Computed values

## monoclinic Fe<sub>2</sub>O(PO<sub>4</sub>) (C2/c, monoclinic)
r2SCAN+U results
elastic constant (C44): 66.6 GPa
elastic constant (C55): 68.9 GPa
elastic constant (C66): 73.9 GPa
elastic constant (C15): 4.2 GPa
elastic constant (C25): 7.6 GPa
elastic constant (C35): -1.5 GPa

## ScIrB4 (Pbam)
r²SCAN results
volume: 10 Å³ per atom

## monoclinic HfTiTe<sub>3</sub> (P2<sub>1</sub>/m, monoclinic)
r2SCAN+rVV10 results
states at the Fermi level: 0.42 per eV per atom

## orthorhombic Na<sub>2</sub>Ga<sub>2</sub>GeSe<sub>6</sub> (Fdd2, orthorhombic)
r2SCAN+rVV10 results
quadrupole coupling size (Ga): 12.5 MHz
highest NQR line (Ga): 6.83 MHz
field gradient Vzz (Ge): -1.35 ×10²¹ V/m²
field gradient's asymmetry (Ge): 0.11
quadrupole coupling size (Ge): 6.38 MHz
highest NQR line (Ge): 1.06 MHz

## monoclinic Yb<sub>2</sub>SnNbO<sub>6</sub> (C2/m, monoclinic)
HSE results
calculated band gap: 0.1 eV

## sodalite (Na<sub>4</sub>Al<sub>3</sub>Si<sub>3</sub>O<sub>12</sub>Cl)
r²SCAN results
bulk over shear modulus: 1.93
longitudinal sound speed: 6.58 km/s
transverse sound speed: 3.64 km/s
mean sound speed: 4.06 km/s
Debye temperature: 488 K
minimum lattice thermal conductivity: 1.3 W/(m K)

## tetragonal CaMg<sub>2</sub>BiN (P4/mmm, tetragonal)
r²SCAN results
elastic constant (C11): 131 GPa
elastic constant (C12): 62.0 GPa
elastic constant (C13): 28.8 GPa
elastic constant (C33): 143 GPa
elastic constant (C44): 57.1 GPa
elastic constant (C66): 90.6 GPa

## tetragonal Sc<sub>4</sub>ZrRh<sub>5</sub> (P4/mmm, tetragonal)
r²SCAN results
states at the Fermi level per eV per atom of its element (Sc 3d): 0.32
states at the Fermi level per eV per atom of its element (Zr 4d): 0.92
states at the Fermi level per eV per atom of its element (Rh 4d): 0.41